Computed values

r2SCAN+rVV10 gives Ra2NiCl6 (Fm-3m) a largest atomic moment of 1.58 μB, a magnetisation of 0.00 T and a lead of parallel spins over the best other order of -8 meV per magnetic atom.